Calculations on tetragonal Al1 Li1 O4 Ti1 (No. 95) with r²SCANh (remark: without LO-TO splitting) yield a highest phonon wavenumber at q = 0 (without LO–TO splitting) of 732 cm^-1.
Calculations on Zn4SbPI2 (I-42m) (temperature: 900, bands: hse06, carriers: electrons, doping: 19) with phonons at Γ and the response to a field (r²SCAN+rVV10) yield a static permittivity entered in the AMSET transport calculation of 11.4 and an effective polar phonon energy of 18 meV.
With r²SCAN+U, we obtain for MgNiO2 (Fd-3m) (temperature: 300) a four-phonon contribution to the total scattering rate of heat-carrying phonons at 300 K (BTE, r2SCAN+U) of 3.7 %, a MFP above which phonons contribute half of κ$_{L}$ at 300 K from the Boltzmann transport equation with r²SCAN+U of 127.4 nm and an enhancement of lattice thermal conductivity by isotopic purification at 300 K (r2SCAN+U) of 3.7 %.
Calculations on tetragonal Al1 Se2 Tl1 (No. 140) with r²SCAN+rVV10 yield an incompressibility of 32 GPa.
Calculations on trigonal Cd1 Se2 Zn1 (No. 156) with r2SCAN meta-GGA yield a net magnetization of 0.00 μB/atom.
With r2SCAN meta-GGA, we obtain for trigonal Co3 Li2 Ni3 O9 Ti1 (No. 157) a cell volume per atom of 9.0 Å³/atom.
Calculations on tetragonal O2 S3 Sc1 Th2 (No. 139) with r²SCAN+rVV10 yield a cell volume per atom of 18.6 Å³/atom.
With Boltzmann equation in PET-MAD, on a structure that the potential relaxed and DFT didn't, with Ba's mass set to 40, we obtain for tetragonal Ba1 Cu2 O4 (No. 88) (temperature: 300, mass of: Ba, mass: 40.0) a proportion of lattice thermal conductivity due to intermode tunnelling at 300 K (Boltzmann transport, ML interatomic potential, modified mass for one element) of 4.88 %, a Γ$_{4ph}$/Γ$_{total}$ of heat-carrying modes (300 K, MLIP-based BTE, modified mass for one element) of 5.6 %, a phonon MFP at 50% κ$_{L}$ accumulation at 300 K from the MLIP-based BTE with the atomic mass of one element modified of 35.9 nm, a phonon BTE thermal conductivity in the a direction at 300 K from an ML potential with a modified mass for one atomic species of 7.41 W/(m·K), a lattice thermal conductivity along the b axis at 300 K from the Boltzmann transport equation using a machine-learning potential with the atomic mass of one element changed of 7.41 W/(m·K) and a lattice thermal conductivity along the c axis at 300 K (BTE, machine-learning potential) with the atomic mass of one element changed of 7.57 W/(m·K).